Crystal, Symmetry, Method, Result
LaMnCo₂, No. 59, DFT (r2SCAN), magnetisation 0.93 T; spin polarisation at Fermi level -45 %
Am4S7, P-42m, DFT (r2SCAN), magnetisation 1.16 T; spin polarisation at Fermi level 91 %
CsMnGa₂(PO₄)₃·2H₂O, No. 15, r2SCAN+U, magnetisation 0.20 T
CuMg₃₀NiO₃₂, No. 123, r2SCAN+U, magnetisation 0.059 T
La₃Ni, No. 11, DFT (r2SCAN), magnetisation 0.030 T; spin polarisation at Fermi level 12 %
Eu₅Sn₃S₁₂, No. 26, DFT (r2SCAN), magnetisation 0.83 T; spin polarisation at Fermi level 100 %
ScRh₂Sn, No. 225, DFT (r2SCAN), magnetisation 0.13 T; spin polarisation at Fermi level 21 %
Zr₃Co₂Ir, No. 65, DFT (r2SCAN), magnetisation 0.31 T; spin polarisation at Fermi level 55 %
AlCrF₅, No. 71, r2SCAN+U, magnetisation 0.56 T
Ti₂NbMo, No. 216, DFT (r2SCAN), magnetisation 0.39 T; spin polarisation at Fermi level 31 %
V3F10, Pmma, r2SCAN+U, magnetisation 0.35 T; spin polarisation at Fermi level 100 %
Fe3Ni, R-3m, DFT (r2SCAN), magnetisation 2.29 T; spin polarisation at Fermi level -49 %